Calculated properties

| Formula | Symmetry | System | Functional | Remark | Result |
|---|---|---|---|---|---|
| MgSc4Al5 | P4/mmm | - | PET-OMat-S (machine-learned potential) | without LO-TO splitting | top optical phonon 276 cm-1 |
| Zr2InSn | P4/mmm | neutral Sn vacancy (V(Sn)), 32-atom supercell | DFT (LDA) | - | density of states within about 0.4 eV of the Fermi level 0.664 states/eV per atom |
| YFeB(100) slab | P4/nmm | slab thickness = 8.8 Å | DFT-PBEsol | - | density of states within about 0.2 eV of the Fermi level 0.901 states/eV per atom; largest spin moment on one atom 0.000 μB |
| NiAgF2(11-20) slab | R-3m | slab thickness = 4.4 Å | DFT-HSE06 | - | work function 3.2 eV |
| AgC2N3 | Pnma | substitutional Bi impurity at the Ag site (Bi(Ag)), 25% Bi-doped | DFT-r2SCAN | - | mean distance from the doped site to its 2 nearest neighbours 2.405 Å; change in volume per atom 8.783 % |
| MnAs2F12 | P-1 | - | DFT-r2SCAN | doubtful: it includes the strain energy of another functional's geometry | energy of formation -2.4 eV/atom |
| BaVAs2O8 | C2/m | - | CHGNet 0.3.0 (machine-learned potential) | - | lowest optical phonon at the zone centre (negative if imaginary) 32.80 cm⁻¹ |
| MgLaPt2Al2 | P-3m1 | - | MACE-MPA-0 (machine-learned potential) | - | shear modulus (Hill average) 34.70 GPa; Young's modulus (Hill average) 91.65 GPa; elastic constant C11 162.6 GPa; elastic constant C12 84.46 GPa; elastic constant C13 47.15 GPa; elastic constant C33 111.7 GPa |
| Heusler Ni2MnIn(110) slab | - | slab thickness = 6.3 Å | DFT-PBEsol | - | surface energy 1.6 J/m2 |
| CrAl2 | - | (001) film, about 12 Å thick, with Mg for the outermost Al | PBEsol+DMFT | - | largest lasting moment of a d shell in the paramagnet 3.524 μB; largest instantaneous moment of a d shell 3.724 μB |
| Sr3InO | P6_3/mmc | - | MACE-MPA-0 (machine-learned potential) | without LO-TO splitting | top optical phonon 381 cm-1 |
| Nb8Co(100) slab | I4/mmm | slab thickness = 9.6 Å | HISS | doubtful: it includes the strain energy of another functional's geometry | surface energy 2.1 J/m2 |
| MgLa2VO6 | R-3 | neutral O vacancy, 30-atom cell, from the pure elements | DFT-HSE06 | doubtful: it includes the strain energy of another functional's geometry | defect formation energy 4.9 eV |
| Pt3Au | Pmmm | (110) surface, 11.4 Å film | AM05 | - | density of states within about 0.2 eV of the Fermi level 1.619 states/eV per atom |
| ordered Cs0.4Li0.6At(010) slab | C2/m | slab thickness = 7.2 Å | DFT-HSE06 | - | mean distance to the nearest neighbour 3.014 Å; distance between the film's outermost nuclei 5.365 Å; shortest distance between two atoms 2.702 Å |
| CdZn2S2Se | R3m | neutral Zn vacancy (V(Zn)) (next to 4 S), 24-atom supercell | DFT-r2SCAN | - | mean outward shift of the defect site's first shell of neighbours 0.013 Å; largest shift of a host atom 0.102 Å |
| CaY2Cu | P4/mmm | - | DFT-PBEsol | - | lowest optical phonon at the zone centre (negative if imaginary) 82.38 cm⁻¹ |
| InTaOBr4 | C2 | nanosheet, thickness 1 layer | r2SCAN+rVV10 | - | mean electron mass 0.53 m_e |
| In4AlP4Sb | Cm | neutral In vacancy (V(In)) (site 1 of 4), 30-atom supercell | DFT (LDA) | doubtful: the moment doesn't fit the electron count, so bands are partly filled on this k-mesh | net spin moment of the cell 0.781 μB; largest spin moment on one atom 0.229 μB |
| AgHg2AlTe4 | I-42m | - | DFT-PBEsol | - | bulk modulus 46 GPa |
| BaOsBiO6 | P312 | neutral interstitial Bi (Bi(i)), 27-atom supercell | DFT-r2SCAN | doubtful | largest spin moment on one atom 1.202 μB |
| VMoFe2(110) slab | P4/mmm | slab thickness = 5.8 Å | DFT-r2SCAN | doubtful | net moment 0.6 μB/atom |
| La3Ni7Cu2 | C2/m | substitutional Co impurity at the Ni site (Co(Ni)) (6-fold site), on 1 of 21 sublattice sites | r2SCAN+rVV10 | doubtful: it includes the strain energy of another functional's geometry | substitution energy 0.7 eV |
| ScAuAg | P4/nmm | - | PET-OMat-S (machine-learned potential) | - | bulk modulus 97 GPa |